DFT results

the reaction IrO(hfac)* → Ir(hfac)* + O* on Ir(100), hfac: hexafluoroacetylacetonate / r²SCAN+rVV10//rev-vdW-DF2 (remark: this method puts whole depositions too far uphill) / reaction energy (each species adsorbed separately): -0.14 eV